Simulation summary

Q: What does DFT (r2SCAN) give for TiRh<sub>4</sub>In<sub>3</sub> (Im-3m)?
A: The magnetic moment is 0.00 μB per atom.

Q: What does r²SCAN+rVV10 give for MgNbO<sub>4</sub> (P-1)?
A: The magnetic moment is 0.00 μB per atom.

Q: What does DFT (r2SCAN) give for layered perovskite Sr<sub>2</sub>MoO<sub>4</sub> (I4/mmm)?
A: The magnetic moment is 0.00 μB per atom.

Task: estimate the DFT (r2SCAN) result for Zr4Cu3 (I4/mmm).
Answer: magnetic moment 0.00 μB per atom